Computed values

Q: What does r2SCAN+rVV10 give for the band of the bend of OH bonded to Si (mixed with the Si-O stretch of OH bonded to Si; 2 modes per cell) at the reacting site after the step O-HfI3* + H2O → O-HfI2(OH)* + HI (earlier: HfI4 binds at O-H and loses I as HI) on SiO2(101) (α-cristobalite, 4.9 single silanols/nm²) (lateral cell size 1.6 nm²) (remark: not checked against measurements; the product may have lower forms)?
A: The infrared intensity (per cell, field normal to the surface) is 140 km/mol.